Simulation summary

[LDA] CaRuFeGe2 (space group I-4m2): formation energy per atom = -0.45 eV per atom
[r2SCAN] NbMoCr2C2 (space group Pm): formation energy per atom = -0.13 eV per atom
[TM] SrCaSnGeSe4 (space group P1) (remark: doubtful: it includes the strain energy of another functional's geometry): formation energy per atom = -1.15 eV per atom
[PET-OMat-S (machine-learned potential)] In2CS (space group P-4m2): formation energy per atom = 0.18 eV per atom
[optPBE-vdW] FeCo2Ni9 (space group P4/mmm): formation energy per atom = -0.01 eV per atom
[r2SCAN+rVV10] NaSnAs (space group R-3m): formation energy per atom = -0.32 eV per atom
[r2SCAN] MoCo3NiSi7 (space group Pmm2): formation energy per atom = -0.34 eV per atom
[RPA@PBEsol] TiNbMoCo (space group Imm2) (remark: doubtful: it includes the strain energy of another functional's geometry): formation energy per atom = -0.04 eV per atom
[r2SCAN] Na5InF8 (space group I-4): formation energy per atom = -2.94 eV per atom
[HSE06] HfZrCo2Pt2Zn2 (space group P-4m2) (remark: doubtful: it includes the strain energy of another functional's geometry): formation energy per atom = -0.77 eV per atom
[PET-OMat-S (machine-learned potential)] Yb3InN2 (space group P63/mmc) (remark: doubtful: it relaxed to a cell whose proportions differ from the given one's by over 8%): formation energy per atom = -1.45 eV per atom
[PET-OMat-S (machine-learned potential)] YCo2Ge2 (space group I4/mmm): formation energy per atom = -0.61 eV per atom
[PBEsol] Rh3Ni2 (space group R-3m): formation energy per atom = 0.07 eV per atom
[BEEF-vdW] Sc4Sb2GeP (space group P-3m1): formation energy per atom = -0.96 eV per atom
[PBEsol] W2GaC (space group P63/mmc): formation energy per atom = 0.01 eV per atom
[PET-OMat-S (machine-learned potential)] MgCd2Zn3Te6 (space group Pmm2): formation energy per atom = -0.53 eV per atom
[r2SCAN] HfTi2N3 (space group P21/m): formation energy per atom = -1.91 eV per atom
[RPA@r2SCAN] TaRuNiPt (space group Pmmm): formation energy per atom = -0.49 eV per atom
[r2SCAN+D3(BJ)] In2Te2ClBr (space group Cm): formation energy per atom = -0.80 eV per atom
[MACE-MPA-0 (machine-learned potential)] Co5Al7 (space group Amm2): formation energy per atom = -0.25 eV per atom
[r2SCAN] Ba2ScAuSe6 (space group Fm-3m): formation energy per atom = -1.22 eV per atom
[optB86b-vdW] SnSi2 (space group Imma): formation energy per atom = 0.30 eV per atom
[HSE06] RbVS2 (space group R-3m) (remark: doubtful: it includes the strain energy of another functional's geometry): formation energy per atom = -1.33 eV per atom
[PBEsol] AgNiIn2 (space group P3m1): formation energy per atom = 0.17 eV per atom
[PBEsol] Sb2SnTeSe4 (space group P1): formation energy per atom = -0.12 eV per atom
[PBEsol] terbium oxytelluride (space group I4/mmm): formation energy per atom = -2.96 eV per atom
[LDA] SrCd2As2 (space group P-3m1): formation energy per atom = -0.67 eV per atom
[PET-MAD-S 1.6 (machine-learned potential)] Li2CaAg2As2 (space group R-3m): formation energy per atom = -0.70 eV per atom
[MACE-MPA-0 (machine-learned potential)] SrHfGe2O6 (space group F-43m): formation energy per atom = -2.40 eV per atom
[HSE06] Y2ReRu2 (space group Immm): formation energy per atom = -0.28 eV per atom
[PBEsol] W3VCrN5 (space group R3m) (remark: not the ground state): formation energy per atom = -0.36 eV per atom
[PBEsol] Ru2PdNiSiGe3 (space group P1), 17% unlike-species pairs, P1 ordering: formation energy per atom = -0.42 eV per atom